Simulation summary

rutile TiO$_2$ supercell (8 formula units) with 1 Sc and 1 Ta substituting for Ti atoms, lowest-energy configuration found, relaxed to zero stress, space group Cm, parent rutile axes with a ≤ b; PBEsol on r2SCAN+rVV10 geometries (remark: not checked against measurements; functionals give different space groups); average tantalum Born charge along a: 7.27 e; ⟨Z*$_{bb}$⟩ of Ta: 7.27 e; avg. Ta Born effective charge (BEC, cc component): 8.66 e; average oxygen Born charge along a: -2.99 e; ⟨Z*$_{bb}$⟩ of O: -2.99 e; avg. O Born effective charge (BEC, cc component): -3.54 e
perovskite SrHfO$_3$ with 1 Hf replaced by Ta and 1 O by N in a supercell of 8 formula units, minimum-energy configuration among those sampled, fully optimized, P1 symmetry, a ≤ b ≤ c in pseudocubic notation; PBEsol on r2SCAN+rVV10 geometries (remark: not checked against measurements); average tantalum Born charge along a: 6.34 e; ⟨Z*$_{bb}$⟩ of Ta: 6.36 e; avg. Ta Born effective charge (BEC, cc component): 7.06 e; average oxygen Born charge along a: -2.82 e; ⟨Z*$_{bb}$⟩ of O: -2.83 e; avg. O Born effective charge (BEC, cc component): -2.73 e
anatase TiO$_2$ supercell of 8 formula units with 3 Ga and 3 Ta substituting for Ti, one SQS realization, zero-stress geometry, s.g. P1, axes in the parent anatase setting with a ≤ b; PBEsol on r2SCAN+rVV10 geometries (remark: not checked against measurements); average tantalum Born charge along a: 6.52 e; ⟨Z*$_{bb}$⟩ of Ta: 7.23 e; avg. Ta Born effective charge (BEC, cc component): 5.94 e; average titanium Born charge along a: 5.86 e; ⟨Z*$_{bb}$⟩ of Ti: 6.87 e; avg. Ti Born effective charge (BEC, cc component): 4.77 e
perovskite SrTiO$_3$ with 1 Ti replaced by Ta and 1 O by N in a supercell of 4 formula units, minimum-energy configuration among those sampled, fully optimized, P4 symmetry, a ≤ b ≤ c in pseudocubic notation; PBEsol on r2SCAN+rVV10 geometries (remark: not checked against measurements); average tantalum Born charge along a: 7.66 e; ⟨Z*$_{bb}$⟩ of Ta: 7.66 e; avg. Ta Born effective charge (BEC, cc component): 9.32 e; average oxygen Born charge along a: -3.31 e; ⟨Z*$_{bb}$⟩ of O: -3.31 e; avg. O Born effective charge (BEC, cc component): -2.97 e
rutile TiO$_2$ supercell (16 formula units) with 1 Ca and 2 Ta substituting for Ti atoms, minimum-energy configuration among those examined, no residual stress, sp. gr. P1, rutile parent-cell axes (a ≤ b); PBEsol on r2SCAN+rVV10 geometries (remark: not checked against measurements; the rutile cell can't hold a distortion that may lower it); average tantalum Born charge along a: 7.55 e; ⟨Z*$_{bb}$⟩ of Ta: 7.75 e; avg. Ta Born effective charge (BEC, cc component): 8.32 e; average oxygen Born charge along a: -3.00 e; ⟨Z*$_{bb}$⟩ of O: -3.00 e; avg. O Born effective charge (BEC, cc component): -3.58 e
perovskite CaTiO3 with 1 Ta for Ti and 1 N for O in 8 formula units, lowest arrangement found, stress-free, space group P1, pseudocubic axes a ≤ b ≤ c; PBEsol on r2SCAN+rVV10 geometries (remark: not checked against measurements); average tantalum Born charge along a: 7.28 e; ⟨Z*$_{bb}$⟩ of Ta: 7.37 e; avg. Ta Born effective charge (BEC, cc component): 8.85 e; average oxygen Born charge along a: -3.14 e; ⟨Z*$_{bb}$⟩ of O: -3.15 e; avg. O Born effective charge (BEC, cc component): -3.04 e